DFT results

SnSi₅C₂Ge₄ [P1, No. 1] by DFT-r2SCAN → D(E) averaged from about 0.4 eV below to about 0.4 eV above E_F 0.167 states/eV per atom
Co₂PtPdSi₂ [P4mm, No. 99], Fe_Co defect, with 25% iron by r2SCAN+rVV10 → D(E) averaged from about 0.4 eV below to about 0.4 eV above E_F 0.471 states/eV per atom, spin polarization near E_F -55.43 %, cell spin magnetic moment 4.148 Bohr magnetons, largest on-site spin moment 2.702 Bohr magnetons
TiSnSSe₃, Sn_Se⁰ defect (site 4 of 6) in a sheet, 36-atom supercell by HSE12s → D(E) averaged from about 0.4 eV below to about 0.4 eV above E_F 0.195 states/eV per atom
In₃Se₄ [R3̄m, No. 166] by r2SCAN+D4+SOC → D(E) averaged from about 0.4 eV below to about 0.4 eV above E_F 0.170 states/eV per atom
SnSi₃C₂Ge₂ [P3m1, No. 156], Va_Ge⁰ defect (site 2 of 2), 32-atom supercell by WC → D(E) averaged from about 0.4 eV below to about 0.4 eV above E_F 0.169 states/eV per atom
Sr₂NiGe₂ [C2/m, No. 12], Va_Sr⁰ defect (8-fold site), 30-atom supercell by DFT-r2SCAN → D(E) averaged from about 0.4 eV below to about 0.4 eV above E_F 0.609 states/eV per atom
Nb2W5C2N5 [P-6m2] by DFT-PBEsol → D(E) averaged from about 0.4 eV below to about 0.4 eV above E_F 0.334 states/eV per atom
Ta₂Si (ditantalum silicide) [I4/mcm, No. 140], Cd_Ta defect, 1/16 substitution by DFT-r2SCAN → D(E) averaged from about 0.4 eV below to about 0.4 eV above E_F 0.518 states/eV per atom
Zr3SiN [Cmcm], Ge substituting for Si, 1 in 6 by DFT-r2SCAN → D(E) averaged from about 0.4 eV below to about 0.4 eV above E_F 0.445 states/eV per atom
Ga₅AlN₂As₄ [Cm, No. 8] by N12 → D(E) averaged from about 0.4 eV below to about 0.4 eV above E_F 0.031 states/eV per atom
ordered ScSe₀.₂S₀.₈ [R3̄m, No. 166] by BLYP → D(E) averaged from about 0.4 eV below to about 0.4 eV above E_F 0.587 states/eV per atom
ScHf₃Ir₁₂ [P4/mmm, No. 123], Va_Ir⁰ defect (site 4 of 5), 32-atom supercell by DFT-PBEsol → D(E) averaged from about 0.4 eV below to about 0.4 eV above E_F 0.832 states/eV per atom
Ni₃Sn₂ [C2/m, No. 12], Al_Sn defect (6-fold site), 1/12 substitution by DFT-PBEsol → D(E) averaged from about 0.4 eV below to about 0.4 eV above E_F 0.556 states/eV per atom
CaSc₂Zn₉ [C2/m, No. 12] by BLYP → D(E) averaged from about 0.4 eV below to about 0.4 eV above E_F 0.590 states/eV per atom
TiRhAs [Pnma], Hf substituting for Ti, 1 in 8 by r2SCAN-L (remark: doubtful: the average over energy may be far from the value at the Fermi level itself, and can even change the other way) → D(E) averaged from about 0.4 eV below to about 0.4 eV above E_F 0.445 states/eV per atom
Co₇Ni₂AgCu₂ [Cm, No. 8], Va_Co⁰ defect (site 2 of 7), 36-atom supercell by DFT-PBEsol → D(E) averaged from about 0.4 eV below to about 0.4 eV above E_F 1.192 states/eV per atom, spin polarization near E_F -70.21 %, cell spin magnetic moment 36.83 Bohr magnetons, largest on-site spin moment 1.737 Bohr magnetons